Computed values

## SrLaCoO4 (C2)
r2SCAN+U results
energy relative to the most stable decomposition products: 7 meV atom⁻¹

## Cu(OH)F (P21)
r2SCAN+rVV10 results
energy relative to the most stable decomposition products: 18 meV atom⁻¹

## Sc5As3P (P4/nmm)
r²SCAN results
energy relative to the most stable decomposition products: 25 meV atom⁻¹
cohesion energy: 5.02 eV atom⁻¹

## RaAlGeH (Pmn21)
r2SCANh results
energy relative to the most stable decomposition products: 18 meV atom⁻¹

## NaBe2F5 (Cc)
r²SCAN results
energy relative to the most stable decomposition products: 33 meV atom⁻¹

## Ag3NiF6 (P21/c)
r2SCAN+U results
energy relative to the most stable decomposition products: 9 meV atom⁻¹

## Cs2PbSn (Pmmn)
r²SCAN results
energy relative to the most stable decomposition products: 17 meV atom⁻¹

## KNaHg2Cl6 (Pmn21)
r2SCAN+rVV10 results
energy relative to the most stable decomposition products: 24 meV atom⁻¹